{"compound": "AuCuSn2", "space_group": "P-3m1", "method": "DFT (PBE)", "stiffness matrix element C13 [GPa]": 51.94, "stiffness matrix element C33 [GPa]": 141.3, "stiffness matrix element C44 [GPa]": 35.08}